Calculated properties

B1 MgO, magnesium-site cobalt / DD-RSH-CAM / d_min(Co–O), q = -1 2.22 angstrom / Co off-site displacement, q = -1 0.00 angstrom
ZnInGaO4 [R3m, no. 160], O vacancy, ordered model, O site with 3 Ga and 1 Zn neighbors, q = +2, defect density 1e20 cm⁻³, without phonon-carrier scattering, isotropic average / PBEsol (partly with r2SCAN force constants) + T-matrix and Boltzmann transport (remark: the same calculation in r2SCAN missed its lab check on dopants that give free carriers; the defect's scattering is probably a little low; the change in the bonds probably reaches beyond the atoms calculated; the real, disordered material conducts heat much less well; a lower structure may have been missed; this charge state may not be the stable one) / lattice thermal conductivity κL at 200 K 29.5 W/(m K) / lattice thermal conductivity κL at 400 K 13.7 W/(m K) / lattice thermal conductivity κL at 600 K 8.95 W/(m K)
SiO2 on Ge(001), model's 51 O atoms bonded to two Si in the amorphous SiO2 in a stack / PBEsol on HSE06 geometries (remark: atoms' shifts narrowly missed their lab check; one small model of the interface) / mean initial-state O 1s core-level shift (CLS), referenced to the average BE inside the a-SiO2 -0.01 eV / initial-state O 1s XPS shift (minimum, referenced to the average peak position inside the amorphous SiO2 film) -0.36 eV / maximum initial-state O 1s core-level shift relative to the mean line inside the amorphous SiO2 0.24 eV
the aqueous oxidation of the Si-H bond of Si(NH2)3-H (a cluster model of hydrogen-rich nitride or polysilazane) by peracetic acid, 3 further explicit waters, etchant at 1 mol/L, multistep oxidation / PBE0-D3(BJ)/SMD//B3LYP-D4 (remark: this method missed its lab check; probably overstates the barrier, as another protonated group would leave first) / activation free energy at 25 °C (largest rise from the reactants or any earlier minimum) 36.6 kJ mol⁻¹ / log10(k_Eyring/s⁻¹) per bond at 25 °C with 1 mol/L etchant 6.4
H2(ads) → 2 H(ads) on Ir(211) / r2SCAN+rVV10//rev-vdW-DF2 (remark: the same calculation in rev-vdW-DF2 missed its lab check; it probably has a faster way to split; the saddle is mainly another motion than the bond's breaking) / ETS − EIS, with the adsorbed reactant as initial state 0.04 eV / apparent activation energy relative to the gas-phase reactant -0.03 eV
rock-salt GaN co-doped with 12.5 at.% Li and 12.5 at.% Nb (cation basis), fully relaxed, single Ga36Li6Nb6N48 SQS / r2SCAN+rVV10 (remark: the same calculation in HSE06 missed its lab check) / calculated E_gap (counting any defect levels) 1.62 eV
Al(N(CH3)2)(CH3)2 adsorbed on Mo(111) / detailed balance with unit sticking on RPBE//rev-vdW-DF2 (remark: the same calculation in rev-vdW-DF2 missed its lab check on binding energies) / lg(k_des/s⁻¹) at T = 200 °C -1.5 / lg(k_des/s⁻¹) at T = 300 °C 2.1 / lg(k_des/s⁻¹) at T = 400 °C 4.7
zinc-blende AlP, phosphorus-site chlorine, in the q = +2 charge state / HSE06 (partly with r2SCAN force constants) + T-matrix (remark: not checked against measurements; the defect's scattering is probably a little low; a weak resonance can come from the cell's size) / resonance frequency for phonon scattering 2.5 THz
amorphous ternary oxide containing indium and zinc in a mole ratio of 1 to 2, O atom (neighbours In at 2.15 Å (which has 4 O), In at 2.17 Å (5 O), In at 2.23 Å (4 O); 4.99 Å from the defect) with the most spin in its sphere at an O vacancy (charge +1; the missing O was bonded to 2 In and 2 Zn; nearest metals Zn at 2.1 Å, Zn at 2.2 Å, In at 2.3 Å, In at 2.6 Å and Zn at 3.3 Å) / HSE06 on r2SCAN geometries (remark: not checked against measurements; a learned potential made the glass; it may ionize in a larger cell; this form is never the stable one in HSE06) / ¹⁷O isotropic hfcc -127 MHz / smallest-magnitude ¹⁷O A-tensor principal component -98.0 MHz / intermediate-magnitude principal component of the oxygen-17 hyperfine interaction -98.0 MHz / largest-magnitude principal component of the oxygen-17 hyperfine interaction -184 MHz
O vacancy in a TiN(001)/monoclinic ZrO2(010)/TiN(001) stack, monoclinic ZrO2 region, 4.3 Å away from the last atomic plane of the electrode at interface 2, bonded to 3×Zr, 9.2×10¹³ cm⁻² / r2SCAN (remark: one site in one model; includes a wider rearrangement of the stack; only its sign was checked against measurements) / shift in electron barrier height (positive if the EWF increases) 0.09 eV
gas-phase reaction Hf(vinyl)Cl3 → HfCl3 + vinyl / a collision-limit estimate on r2SCAN-D4//PBE0-D3(BJ) (remark: not checked against measurements) / upper-limit estimate of log10(k∞ / s⁻¹) at T = 200 °C -18.6 / upper-limit estimate of log10(k∞ / s⁻¹) at T = 300 °C -12.2 / upper-limit estimate of log10(k∞ / s⁻¹) at T = 400 °C -7.7
decomposition of adsorbed CCC to adsorbed C2 and adsorbed atomic carbon on Al/Sc-terminated Al3Sc(111) / RPBE//rev-vdW-DF2 (remark: not checked against measurements; an adsorbed atom has sunk below the surface; the surface itself rearranges) / surface reaction energy ΔE, each adsorbate in its own cell -0.11 eV
amorphous phase of In-Ga-Zn-O with 2:2:1 cation stoichiometry, In atom (bonded to 5 O; 3.78 Å from the defect) at interstitial H (charge -1; as a hydroxyl; nearest metals Zn at 2.5 Å, In at 2.7 Å, Zn at 2.7 Å, In at 3.0 Å and Ga at 3.1 Å) / HSE06 on r2SCAN geometries (remark: such values missed their lab check, which had only other elements; a learned potential made the glass; metals trap two of the electrons, and in HSE06 such forms are almost never as stable as charge +1) / quadrupole coupling constant C_Q of ¹¹⁵In 102 MHz
pristine W(110), reaction Mo(C6H6)2 → C12H11Mo* + H* (by C-H scission) at a full inhibitor layer of butanethiol (bound by BuSH → C4H9* + S* + ½ H2; 2.7 per nm²), 1.48 nm² supercell, gas pressure 10 Pa / transition-state theory on optB88-vdW//r2SCAN+rVV10 (remark: not checked against measurements; a structure isn't fully relaxed; assumes that the H is carried off; from a constrained structure, not a true saddle; the inhibitors move aside, over an unknown barrier; the top may be a constrained point on the way into the layer; the true top may be higher; with estimated vibrations) / log₁₀ of the net reaction rate per surface site (s⁻¹) at 150 °C, side reactions ignored -7.3 / log₁₀ of the net reaction rate per surface site (s⁻¹) at 250 °C, side reactions ignored -6.0 / log₁₀ of the net reaction rate per surface site (s⁻¹) at 350 °C, side reactions ignored -5.1
antipolar Pbca-HfO2 with 6.25% of the host cations replaced by lanthanum and 1.56% of the oxygen sites left vacant to compensate, fully relaxed, single Hf30La2O63 SQS / HSE06 on r2SCAN+rVV10 geometries (remark: not checked against measurements) / calculated E_gap (counting any defect levels) 5.16 eV
gaseous Rh(CH2CHCHCH2)Cp, N2 bath gas at 100 Pa, reactant at 10 Pa / unimolecular rate theory on r2SCAN-D4//PBE0-D3(BJ) (remark: the same calculation in ωB97M-V missed its lab check on main-group rates; the fastest channel needs a change of spin, so may be far slower) / log10(k_max / s⁻¹) for total one-step unimolecular decomposition at 100 °C, with k_max an upper bound -28.1 / log10(k_max / s⁻¹) for total one-step unimolecular decomposition at 200 °C, with k_max an upper bound -17.8 / log10(k_max / s⁻¹) for total one-step unimolecular decomposition at 300 °C, with k_max an upper bound -11.2 / log10(k_max / s⁻¹) for total one-step unimolecular decomposition at 400 °C, with k_max an upper bound -6.5 / minimum possible temperature for the overall single-step unimolecular decomposition rate to reach 0.01 s⁻¹ 540 °C
a-Al2O3 with an OH site density of 7.2 sites/nm², reaction O-H* + Mo(PhEt)2 → O-Mo(PhEt)(PhEt·H)* (Mo(PhEt)2 = bis(ethylbenzene)molybdenum) at a full inhibitor layer of ethanol (bound by EtOH + OH* → C2H5O* + H2O; 5.4 per nm²), surface cell area 1.11 nm² / r2SCAN+rVV10 (remark: not checked against measurements; a spectator ligand has slipped on or left its metal; one patch of a glass that a learned potential made; the slab has a lower form) / reaction energy before product desorption, relative to the separated reactants 2.42 eV
amorphous phase of In-Ga-Zn-O with 2:1:1 cation stoichiometry, Ga atom (neighbours O at 1.81, 1.90 and 1.96 Å; H at 1.62 Å; nearest metal In at 2.99 Å; 1.62 Å from the defect) at an O vacancy holding one H (charge +1; as H on metal; the missing O was bonded to 1 In and 2 Ga; nearest metals Ga at 1.8 Å, In at 2.0 Å, Ga at 2.7 Å, Zn at 3.2 Å and In at 3.3 Å) / LAK on r2SCAN geometries (remark: such values missed their lab check; a learned potential made the glass) / ⁷¹Ga quadrupole coupling C_Q (eQV_zz/h) -27.0 MHz / asymmetry ηQ of the quadrupole coupling tensor 0.52
Al adatom on the Al/Cu-terminated (20-1) surface of C2/m CuAl, ideal cut, cell with β = 125° / PBEsol (remark: the same calculation in r2SCAN missed its lab check on pure metals' adatoms; another, rearranged cut of this plane is lower; this ideal face wouldn't be stable in equilibrium) / migration energy barrier in the [0-10] direction 0.64 eV / Em⊥, migration barrier perpendicular to the [0-10] direction 1.26 eV
H-covered Si(100)-p(2×1) with all dimers doubly occupied (one H per dimer Si), Zn atom (in CH3Zn; bonded to C, and to Si of the surface) of reacted ZnMe2 (split into CH3Zn (on Si) and CH3 (on Si)), surface concentration Γ = 0.85 nm⁻² / HSE06 ΔSCF on r2SCAN+rVV10 geometries (remark: its lab check passed, but had no case like this; its calibration, in a metal, may not carry over; other products may be lower) / BE(Zn 2p3/2) relative to E_vac of the surface prior to adsorption (single-line experimental calibration) 1027.34 eV
the gas-phase ion-pair formation e⁻ + Zn(NEt2)2 → Zn(NEt2)⁻ + NEt2⁺ (rearranged) + e⁻ / B2GP-PLYP-D3(BJ)//ωB97X-D3(BJ) (remark: not checked against measurements) / thermochemical threshold Eth(0 K) 6.96 eV
In2O3 in the amorphous state, In atom (with a share of the trapped electrons; neighbours O at 2.16, 2.20, 2.27 and 2.33 Å; nearest metal In at 2.85 Å; 4.42 Å from the defect) at interstitial H (charge -1; as a hydroxyl; nearest metals In at 2.2 Å, In at 2.4 Å, In at 2.5 Å, In at 3.0 Å and In at 3.4 Å) / r2SCAN (remark: such values missed their lab check, which had only other elements; a learned potential made the glass; it may ionize in a larger cell; metals trap two of the electrons, and in HSE06 such forms are almost never as stable as charge +1) / quadrupole coupling constant C_Q of ¹¹⁵In -195 MHz / asymmetry ηQ of the quadrupole coupling tensor 0.36
OH-terminated α-quartz SiO2(0001) (geminal silanols, 9.7 OH/nm²), etch step (*O)SiF3 + COF2(g) → *OCOF + SiF4(g) (COF2 breaking the last Si-O back bond; once the site has reacted with 1 HF), cell area 1.44 nm² / r2SCAN+rVV10 (remark: not checked against measurements; includes a rearrangement after desorption) / energy required to desorb the volatile reaction product -0.07 eV
reaction BFI2(g) → BI2(g) + F(g) / ωB97M-V//ωB97X-D3(BJ) (remark: not checked against measurements) / dissociation energy at 0 K 7.01 eV
adsorbed bismuth cluster of 4 atoms on single-layer MoS2, lowest total energy among the structures sampled, no cluster-surface reaction / rev-vdW-DF2 (remark: the same calculation in r2SCAN+rVV10 missed its lab check) / energy per atom to break the cluster up completely into isolated adatoms on the surface 2.01 eV / adatom detachment energy (one atom, final state an isolated adatom) 3.24 eV / binding energy per atom relative to free atoms (positive = bound) 2.42 eV / fragmentation energy, N → 2 + 2 atoms, both fragments adsorbed 2.90 eV
Hf(NMe2)4 adsorbed on bare RuO2(110), coverage 0.85 per nm², intact / vdW-DF2 (remark: partly dissociated, with a bond stretched by over 18%; at best metastable, as a reacted form is lower in r2SCAN+rVV10) / shortest Hf-Ru bond length between adsorbate and surface 2.79 angstrom
NbN [P-6m2, no. 187], Si_{i} migration / RPBE on r2SCAN geometries (remark: not checked against measurements) / barrier to migration parallel to the (001) plane 1.69 eV / upper bound on the migration barrier for three-dimensional diffusion 2.64 eV / formation energy of the highest transition state for Si migration, referenced to bulk Si 9.68 eV
fluorinated (0001) face of wurtzite-structure ZnO bearing 5.6 fluorine bridges per square nanometer, plus 2 fluorine atoms in place of each of 5.5 oxygen atoms per square nanometer, removal of one surface atom as ZnF2(g), 1.08 nm² supercell / r2SCAN+rVV10 (remark: not checked against measurements; an upper bound; the polar slab has an unscreened field) / E_removal (easiest site found, any ligands from the surface) 4.08 eV
gaseous HfCl4(SMe2)⁻, doublet, anion of: tetrachloro(dimethyl sulfide)hafnium / ωB97X-D3(BJ) / highest Cl Hirshfeld spin population 0.07 / Hirshfeld spin population on the dimethyl sulfide ligand 0.10
interfacial Co in the Mo(110)/Si3N4(0001) coincidence interface (beta polymorph of Si3N4), solute in place of Mo, 1.2 Å away from the interface plane, areal density one solute per 1.05 nm², 15:2 cell matching, rotation angle 19.5°, Si3N4 in-plane strains of 3.6% and 1.5% / r2SCAN (remark: not checked against measurements; an idealized interface, with no sites tried inside the Si3N4) / dopant or impurity segregation energy, bulk Mo substitutional site as zero (negative if trapped) -1.20 eV
gas-phase dissociative ionization e⁻ + WF5(OSiMe3) → WF4(OSiMe3)⁺ + F + 2 e⁻ / PBE0-D3(BJ)//ωB97X-D3(BJ) (remark: not checked against measurements) / thermochemical threshold Eth(0 K) 12.20 eV
C2H4 on the Si-terminated (111) surface of CoSi2 / detailed balance with unit sticking on optB88-vdW//rev-vdW-DF2 (remark: the same calculation in rev-vdW-DF2 missed its lab check on binding energies) / lg(k_des/s⁻¹) at T = 200 °C 10.8 / lg(k_des/s⁻¹) at T = 300 °C 11.9 / lg(k_des/s⁻¹) at T = 400 °C 12.6